Simulation summary

| crystal | space group | case | theory | magnetic moment [Bohr magnetons per atom] |
|---|---|---|---|---|
| Fe6 Hg1 Si4 | R-3m | - | GGA-PBE | 0.0 |
| Ba4Co2Cr2O9 | Fmm2 | - | r²SCAN | 0.0 |
| Ag2 Cr1 Mn3 O8 | R-3m | - | PBE+U | 0.9 |
| Ba2 O6 Os1 Pb1 | Fm-3m | at 3 GPa | LDA | 0.2 |